Computed values

| Crystal | Space group | Method | Result |
|---|---|---|---|
| CuMnPtO6 | C2/c | r2SCAN+U | partial DOS of Cu 3d states at EF per eV and Cu atom 0.19; partial DOS of Mn 3d states at EF per eV and Mn atom 0.11; partial DOS of Pt 5d states at EF per eV and Pt atom 0.35; partial DOS of O 2p states at EF per eV and O atom 0.26 |
| SrCuS2 (strontium copper sulfide) | P4/nmm | r²SCAN | partial DOS of Sr 4d states at EF per eV and Sr atom 0.029; partial DOS of Cu 3d states at EF per eV and Cu atom 0.40; partial DOS of S 3p states at EF per eV and S atom 0.38 |
| RuIr2Te6 (ruthenium iridium telluride) | C2/m | r²SCAN | partial DOS of Ru 4d states at EF per eV and Ru atom 0.17; partial DOS of Ir 5d states at EF per eV and Ir atom 0.14; partial DOS of Te 5s states at EF per eV and Te atom 0.014; partial DOS of Te 5p states at EF per eV and Te atom 0.12 |
| CaSn2P2 (calcium tin phosphide) | R-3m | r2SCAN+rVV10 | partial DOS of Ca 3d states at EF per eV and Ca atom 0.044; partial DOS of Sn 5s states at EF per eV and Sn atom 0.034; partial DOS of Sn 5p states at EF per eV and Sn atom 0.047; partial DOS of P 3p states at EF per eV and P atom 0.051 |
| La2Ir3Sn5 | Cmc21 | r²SCAN | partial DOS of La 5d states at EF per eV and La atom 0.56; partial DOS of La 4f states at EF per eV and La atom 0.094; partial DOS of Ir 5d states at EF per eV and Ir atom 0.45; partial DOS of Sn 5s states at EF per eV and Sn atom 0.056; partial DOS of Sn 5p states at EF per eV and Sn atom 0.39 |
| Mg-Pd-Sn compound Mg4PdSn | C2/c | r²SCAN | partial DOS of Pd 4d states at EF per eV and Pd atom 0.093; partial DOS of Sn 5s states at EF per eV and Sn atom 0.043; partial DOS of Sn 5p states at EF per eV and Sn atom 0.48 |
| Ca3RhGe3 (calcium rhodium germanide) | Cmcm | r²SCAN | partial DOS of Ca 3d states at EF per eV and Ca atom 0.28; partial DOS of Rh 4d states at EF per eV and Rh atom 0.88; partial DOS of Ge 4s states at EF per eV and Ge atom 0.016; partial DOS of Ge 4p states at EF per eV and Ge atom 0.48 |
| La6Ni6P17 (lanthanum nickel phosphide) | I-43m | r²SCAN | partial DOS of La 5d states at EF per eV and La atom 0.29; partial DOS of La 4f states at EF per eV and La atom 0.030; partial DOS of Ni 3d states at EF per eV and Ni atom 0.32; partial DOS of P 3p states at EF per eV and P atom 0.096 |
| HfVRh6 | P4/mmm | r²SCAN | partial DOS of Hf 5d states at EF per eV and Hf atom 0.27; partial DOS of V 3d states at EF per eV and V atom 0.60; partial DOS of Rh 4d states at EF per eV and Rh atom 0.54 |
| La6Ir2O (lanthanum iridium oxide) | P2_1/c | r²SCAN | partial DOS of La 5d states at EF per eV and La atom 0.79; partial DOS of La 4f states at EF per eV and La atom 0.082; partial DOS of Ir 5d states at EF per eV and Ir atom 0.23; partial DOS of O 2p states at EF per eV and O atom 0.049 |
| Zr2Co | C2/m | r²SCAN | partial DOS of Zr 4d states at EF per eV and Zr atom 0.77; partial DOS of Co 3d states at EF per eV and Co atom 0.51 |
| V-W-Mo compound V4W3Mo4 | I4/mmm | r²SCAN | partial DOS of V 3d states at EF per eV and V atom 0.63; partial DOS of W 5d states at EF per eV and W atom 0.27; partial DOS of Mo 4d states at EF per eV and Mo atom 0.41 |
| La-Co-In compound La4CoIn | C2/m | r²SCAN | partial DOS of La 5d states at EF per eV and La atom 0.83; partial DOS of La 4f states at EF per eV and La atom 0.095; partial DOS of Co 3d states at EF per eV and Co atom 0.40; partial DOS of In 5s states at EF per eV and In atom 0.025; partial DOS of In 5p states at EF per eV and In atom 0.46 |
| Sr-Ca-Mg compound SrCaMg2 | P4/mmm | r²SCAN | partial DOS of Sr 4d states at EF per eV and Sr atom 1.03; partial DOS of Ca 3d states at EF per eV and Ca atom 0.89 |
| Ca-Zr-Rh compound CaZr3Rh4 | R-3m | r²SCAN | partial DOS of Ca 3d states at EF per eV and Ca atom 0.25; partial DOS of Zr 4d states at EF per eV and Zr atom 0.60; partial DOS of Rh 4d states at EF per eV and Rh atom 0.51 |
| RbCuCrTe2S | P21/m | r2SCAN+rVV10 | partial DOS of Cu 3d states at EF per eV and Cu atom 0.27; partial DOS of Cr 3d states at EF per eV and Cr atom 0.27; partial DOS of Te 5s states at EF per eV and Te atom 0.007; partial DOS of Te 5p states at EF per eV and Te atom 0.56; partial DOS of S 3p states at EF per eV and S atom 0.28 |
| Co-Ni-Rh compound Co2NiRh | I4/mmm | r²SCAN | partial DOS of Co 3d states at EF per eV and Co atom 0.76; partial DOS of Ni 3d states at EF per eV and Ni atom 0.55; partial DOS of Rh 4d states at EF per eV and Rh atom 0.37 |
| BiCuIrO5 (bismuth copper iridium oxide) | P-1 | r2SCAN+U | partial DOS of Bi 6s states at EF per eV and Bi atom 0.12; partial DOS of Bi 6p states at EF per eV and Bi atom 0.054; partial DOS of Cu 3d states at EF per eV and Cu atom 0.047; partial DOS of Ir 5d states at EF per eV and Ir atom 0.83; partial DOS of O 2p states at EF per eV and O atom 0.20 |
| Y-Mg-Al compound YMg4Al2 | Cmmm | r²SCAN | partial DOS of Y 4d states at EF per eV and Y atom 0.76; partial DOS of Al 3p states at EF per eV and Al atom 0.36 |
| Cu6SnSi | Pmm2 | r²SCAN | partial DOS of Cu 3d states at EF per eV and Cu atom 0.086; partial DOS of Sn 5s states at EF per eV and Sn atom 0.054; partial DOS of Sn 5p states at EF per eV and Sn atom 0.41; partial DOS of Si 3p states at EF per eV and Si atom 0.39 |
| Y-Pt-Ag compound Y3Pt7Ag2 | R-3m | r²SCAN | partial DOS of Y 4d states at EF per eV and Y atom 0.54; partial DOS of Pt 5d states at EF per eV and Pt atom 0.48; partial DOS of Ag 4d states at EF per eV and Ag atom 0.071 |
| Sr2Mg5In5 | Pmmm | r²SCAN | partial DOS of Sr 4d states at EF per eV and Sr atom 0.53; partial DOS of In 5s states at EF per eV and In atom 0.086; partial DOS of In 5p states at EF per eV and In atom 0.41 |
| Hf2Ru5B2Sb | P4/mbm | r²SCAN | partial DOS of Hf 5d states at EF per eV and Hf atom 0.28; partial DOS of Ru 4d states at EF per eV and Ru atom 0.33; partial DOS of B 2p states at EF per eV and B atom 0.096; partial DOS of Sb 5s states at EF per eV and Sb atom 0.007; partial DOS of Sb 5p states at EF per eV and Sb atom 0.069 |
| RhPdB (rhodium palladium boride) | C2/m | r²SCAN | partial DOS of Rh 4d states at EF per eV and Rh atom 0.68; partial DOS of Pd 4d states at EF per eV and Pd atom 0.32; partial DOS of B 2p states at EF per eV and B atom 0.17 |
| Y12Co5Sb | Immm | r²SCAN | partial DOS of Y 4d states at EF per eV and Y atom 0.49; partial DOS of Co 3d states at EF per eV and Co atom 0.41; partial DOS of Sb 5s states at EF per eV and Sb atom 0.011; partial DOS of Sb 5p states at EF per eV and Sb atom 0.13 |
| YBi2RuO8 (yttrium bismuth ruthenium oxide) | Cmmm | r²SCAN | partial DOS of Y 4d states at EF per eV and Y atom 0.022; partial DOS of Bi 6s states at EF per eV and Bi atom 0.14; partial DOS of Bi 6p states at EF per eV and Bi atom 0.010; partial DOS of Ru 4d states at EF per eV and Ru atom 0.18; partial DOS of O 2p states at EF per eV and O atom 0.099 |
| La2Ru2Zn2C (lanthanum ruthenium zinc carbide) | C2/m | r²SCAN | partial DOS of La 5d states at EF per eV and La atom 0.65; partial DOS of La 4f states at EF per eV and La atom 0.090; partial DOS of Ru 4d states at EF per eV and Ru atom 0.68; partial DOS of Zn 3d states at EF per eV and Zn atom 0.015; partial DOS of C 2p states at EF per eV and C atom 0.24 |
| Nb-Mo-Ir compound Nb2MoIr | P4/mmm | r²SCAN | partial DOS of Nb 4d states at EF per eV and Nb atom 0.70; partial DOS of Mo 4d states at EF per eV and Mo atom 0.33; partial DOS of Ir 5d states at EF per eV and Ir atom 0.66 |
| CrPa8S17 (chromium protactinium sulfide) | C2/m | r²SCAN | partial DOS of Cr 3d states at EF per eV and Cr atom 0.36; partial DOS of Pa 6d states at EF per eV and Pa atom 0.15; partial DOS of Pa 5f states at EF per eV and Pa atom 1.22; partial DOS of S 3p states at EF per eV and S atom 0.030 |
| Ti2FeNi | P4/mmm | r²SCAN | partial DOS of Ti 3d states at EF per eV and Ti atom 0.94; partial DOS of Fe 3d states at EF per eV and Fe atom 0.45; partial DOS of Ni 3d states at EF per eV and Ni atom 0.73 |
| Sc-Ni-Al compound Sc2NiAl8 | P4/mmm | r²SCAN | partial DOS of Sc 3d states at EF per eV and Sc atom 0.52; partial DOS of Ni 3d states at EF per eV and Ni atom 0.22; partial DOS of Al 3p states at EF per eV and Al atom 0.18 |
| La-Co-Sn compound La2Co3Sn5 | Ibam | r²SCAN | partial DOS of La 5d states at EF per eV and La atom 0.46; partial DOS of La 4f states at EF per eV and La atom 0.093; partial DOS of Co 3d states at EF per eV and Co atom 0.89; partial DOS of Sn 5s states at EF per eV and Sn atom 0.028; partial DOS of Sn 5p states at EF per eV and Sn atom 0.23 |